orthorhombic CuZnSn (Fmmm, No. 69)
functional: PET-MAD-S 1.6 (machine-learned potential)
atomic volume: 18.4 Å^3/atom

SnZnSe2 (R3m)
functional: PBE+D3(BJ)
theoretical band-gap energy: 0.45 eV

orthorhombic Pt<sub>3</sub>PdSi<sub>4</sub> (Pmc2<sub>1</sub>, No. 26)
functional: PBEsol
density of states within about 0.4 eV of the Fermi energy: 0.246 states/eV per atom

Si4C3Ge (I-42m), neutral Ge-on-C antisite (site 2 of 2), 32-atom cell
functional: PBE
mean outward displacement of first-shell atoms from the defect site: 0.361 Å
maximum displacement of a host atom from its unrelaxed position: 0.370 Å

monoclinic Pt<sub>2</sub>SSe<sub>3</sub> (P2/m, No. 10), isolated sheet, N = 2 layers
functional: PBE+D3(BJ)
cleavage energy E<sub>cl</sub>: 0.66 J/m2

anatase-type ZrO<sub>2</sub>, (110) surface plane, thickness t = 7.1 Å
functional: rSCAN
ionization potential (IP): 6.20 eV

monoclinic NbVO<sub>5</sub> (Cm, No. 8), (010) surface plane, thickness t = 5.5 Å
functional: r2SCAN+D3(BJ)-ATM
surface energy: 0.69 J/m2

cubic TiH<sub>2</sub>, Sn<sub>Ti</sub>, 1 out of 16
functional: revTPSS
density of states within about 0.4 eV of the Fermi energy: 0.485 states/eV per atom

monoclinic TiTaVSi<sub>6</sub> (P2, No. 3)
functional: PBEsol
atomic volume: 13.6 Å^3/atom

cubic CsK<sub>3</sub>Cl<sub>4</sub> (Pm-3m, No. 221)
functional: HSE06
remark: doubtful: it includes the strain energy of another functional's geometry
E<sub>mix</sub> (ref. KCl and CsCl, both Fm-3m): 35.79 meV/atom

Ge3Si3N8 (C2), Al substituting for Si (site 2 of 2), 1 in 6
functional: r2SCAN
lattice parameter along the a axis: 9.413 Å
lattice constant b: 6.646 Å
c-axis length: 6.641 Å
average nearest-neighbor distance at the 4-coordinate dopant site: 1.853 Å
ΔV<sub>atom</sub>/V<sub>atom</sub>: 1.577 %

Li3SrGaTe4 (P-43m)
functional: HSE06+D3(BJ)
theoretical widest band gap in the vicinity of the Fermi level: 1.519 eV
theoretical occupied-unoccupied gap: 1.519 eV

monoclinic Mg<sub>2</sub>Zn<sub>2</sub>CdO<sub>5</sub> (Cm, No. 8)
functional: LDA
theoretical band-gap energy: 1.01 eV

PbSi5Ge6 (P3m1), Bi substituting for Ge (site 2 of 6), 1 in 18
functional: LAK
density of states within about 0.4 eV of the Fermi energy: 0.177 states/eV per atom

monoclinic HfZrSi<sub>2</sub> (P2<sub>1</sub>/m, No. 11), (010) surface plane, thickness t = 3.8 Å
functional: PBE
density of states within about 0.2 eV of the Fermi energy: 0.631 states/eV per atom

tetragonal SrNi<sub>2</sub>Ge<sub>2</sub> (I4/mmm, No. 139), (101) surface plane, thickness t = 11.5 Å
functional: WC
density of states within about 0.2 eV of the Fermi energy: 0.667 states/eV per atom

monoclinic HfTiSn<sub>2</sub>S<sub>5</sub>Se<sub>3</sub> (Pm, No. 6)
functional: rev-vdW-DF2
theoretical band-gap energy: 0.00 eV

orthorhombic Hf<sub>2</sub>TaC<sub>3</sub> (Immm, No. 71)
functional: PET-OMat-S (machine-learned potential)
transverse sound velocity v<sub>t</sub> of the polycrystalline aggregate: 3.750 km s⁻¹
elastic Debye temperature θ<sub>D</sub>: 538.4 K

Be4TeO7 (F-43m), B substituting for Be, 1 in 16
functional: SevenNet-l3i5+D3(BJ) (machine-learned potential)
substitution energy: 0.21 eV

MnS (R-3m)
functional: PBE+U
maximum local spin moment: 4.457 Bohr magnetons
experiment: MnS (α, Fm-3m): ordered moment = 5 μB (for Mn, low temperature, neutron diffraction)

trigonal LiAg<sub>2</sub> (P-3m1, No. 164), (0001) surface plane, thickness t = 20.4 Å
functional: PBE
vacuum work function: 3.97 eV

orthorhombic TaNb<sub>5</sub>N<sub>6</sub> (Pmm2, No. 25), neutral Va<sub>Nb</sub> (site 1 of 3), 24-atom supercell
functional: PBE
mean outward displacement of first-shell atoms from the defect site: 0.088 Å
maximum displacement of a host atom from its unrelaxed position: 0.117 Å

rutile TiO2 (P42/mnm), (001) surface, 4.5 Å film
functional: PBE
mean NN distance: 1.881 Å
slab thickness between the outermost nuclei: 2.886 Å
minimum distance between any two atoms: 1.864 Å

trigonal CdZnTe<sub>2</sub> (P3m1, No. 156), (11-20) surface plane, thickness t = 8.8 Å
functional: rev-vdW-DF2
surface energy: 0.27 J/m2

SnPt2Te6 (P-3m1), neutral Pt-on-Te antisite (site 2 of 3), 36-atom cell, from the pure elements
functional: PBE
formation enthalpy: 0.47 eV

zinc-blende GaAs (F-43m, No. 216), Sn<sub>As</sub>, 1 out of 16
functional: PBE
substitution energy: 1.44 eV

tetragonal CsAuI<sub>2</sub>Cl (I4/mmm, No. 139)
functional: PBE
atomic volume: 41.5 Å^3/atom

marcasite-type OsP<sub>2</sub>, (010) surface plane, thickness t = 14.7 Å
functional: PET-OMAD-S (machine-learned potential)
surface energy: 2.04 J/m2

tetragonal SrHBr (P4/nmm, No. 129), (100) surface plane, thickness t = 6.3 Å
functional: PBE+D3
ionization potential (IP): 5.40 eV

rhombohedral B<sub>12</sub>AsP (R3m, No. 160)
functional: r2SCAN+D4
average electron effective mass: 0.35 m0

rock-salt TiN, (110) surface plane, thickness t = 6.0 Å
functional: PBE
density of states within about 0.2 eV of the Fermi energy: 0.551 states/eV per atom

orthorhombic ZrTiSi<sub>2</sub> (Pmc2<sub>1</sub>, No. 26), neutral Ti<sub>Zr</sub>, 32-atom supercell
functional: PBE
density of states within about 0.4 eV of the Fermi energy: 0.381 states/eV per atom